First-principles data

[LDA] polar o-HfO2 co-doped on the cation sublattice with Gd (3.12%) and Nb (3.12%), no applied stress, one quasirandom Hf30GdNbO64 supercell, single-domain homogeneous reversal by way of the T phase (P4_2/nmc) (remark: not checked against measurements): switching barrier = 69.4 meV per formula unit, energy of the reversed state relative to the start, with the dopants left in place = -1.9 meV per formula unit, spontaneous polarization (half the charge switched along c) = 56.7 μC/cm²
[r2SCAN] wurtzite Al0.67Sc0.33N with Ga on 8.33% of the cation sites, (0001) film at -2% biaxial strain, one quasi-random Al28Sc16Ga4N48 cell, lowest unconstrained path found for polarization reversal in 48 formula units (remark: not checked against measurements): switching barrier = 71.9 meV per formula unit
[LDA] polar orthorhombic HfO2 with Ti substituting for 9.38% of the cations, at zero stress, one Hf29Ti3O64 SQS realization, spatially uniform switching, roles of polar and spacer layers exchanged (remark: not checked against measurements): switching barrier = 102.4 meV per formula unit, energy of the reversed state relative to the start, with the dopants left in place = 0.1 meV per formula unit, spontaneous polarization (half the charge switched along c) = 57.2 μC/cm²
[PBEsol] polar orthorhombic ZrO2 with Ce substituting for 6.25% of the cations, (111) film, -3% biaxial strain, Zr30Ce2O64 SQS cell, homogeneous polarization switching with polar and spacer layers interchanged (remark: not checked against measurements): switching barrier = 8.7 meV per formula unit, energy of the reversed state relative to the start, with the dopants left in place = 0.0 meV per formula unit, spontaneous polarization (half the charge switched along c) = 54.5 μC/cm²
[r²SCAN+rVV10] wurtzite AlN with Ca on 25% of the cation sites and Ta on 12.5% of the cation sites, stress-free, one quasi-random Al30Ca12Ta6N48 cell, lowest unconstrained path found for polarization reversal in 48 formula units (remark: not checked against measurements): switching barrier = 52.3 meV per formula unit
[PBEsol] polar orthorhombic (Pca21) HfO2, (001) film, +1% biaxial strain, lowest-barrier unconstrained switching path found, 32 f.u. (remark: not checked against measurements): switching barrier = 36.7 meV per formula unit
[r2SCAN] Pca2₁ Hf0.5Zr0.5O2 with 6.25% La on cation sites, compensated by vacancies on 1.56% of O sites, (111)-oriented film at +1% epitaxial strain, biaxial, one Hf15Zr15La2O63 special quasirandom structure, uniform switching through the Pbcm phase, oxygen ions passing through the cation planes (remark: not checked against measurements): switching barrier = 151.5 meV per formula unit, energy of the reversed state relative to the start, with the dopants left in place = 2.9 meV per formula unit, spontaneous polarization (half the charge switched along c) = 68.3 μC/cm²
[r²SCAN+rVV10] polar orthorhombic HfO2 with Ce substituting for 6.25% of the cations, ε = +1% (biaxial), (111) film, Hf30Ce2O64 SQS supercell, uniform P reversal along the tetragonal-mediated path (remark: not checked against measurements): switching barrier = 67.6 meV per formula unit, energy of the reversed state relative to the start, with the dopants left in place = 0.5 meV per formula unit, spontaneous polarization (half the charge switched along c) = 49.3 μC/cm², spontaneous polarization (normal to the film) = 28.4 μC/cm²
[PBEsol] Pca2₁ ZrO2 with 3.12% Ca on cation sites, compensated by vacancies on 1.56% of O sites, (111) film, +1% biaxial strain, Zr31CaO63 SQS cell, homogeneous polarization switching with polar and spacer layers interchanged (remark: not checked against measurements): switching barrier = 36.5 meV per formula unit, energy of the reversed state relative to the start, with the dopants left in place = 15.0 meV per formula unit, spontaneous polarization (half the charge switched along c) = 47.8 μC/cm²
[PBEsol] polar orthorhombic (Pca21) HfO2 with Y on 6.25% of the cation sites and F on 3.12% of the anion sites, stress-free, one quasi-random Hf30Y2O62F2 cell, uniform polarization reversal through the tetragonal structure (remark: not checked against measurements; the tetragonal structure is distorted): switching barrier = 74.5 meV per formula unit, energy of the reversed state relative to the start, with the dopants left in place = 10.5 meV per formula unit, spontaneous polarization (half the charge switched along c) = 50.5 μC/cm²
[r2SCAN] polar orthorhombic Hf0.5Zr0.5O2 with Ce substituting for 6.25% of the cations, (111)-oriented film at -1% epitaxial strain, biaxial, one Hf15Zr15Ce2O64 special quasirandom structure, uniform switching through the Pbcm phase, oxygen ions passing through the cation planes (remark: not checked against measurements): switching barrier = 154.4 meV per formula unit, energy of the reversed state relative to the start, with the dopants left in place = 3.1 meV per formula unit, spontaneous polarization (half the charge switched along c) = 68.8 μC/cm²
[r²SCAN+rVV10] calcium- and zirconium-codoped wurtzite GaN, with 12.5% and 12.5% of cation sites occupied, respectively, zero external stress, single Ga36Ca6Zr6N48 SQS cell, lowest-lying free (unconstrained) switching path found, 48-f.u. cell (remark: not checked against measurements): switching barrier = 75.5 meV per formula unit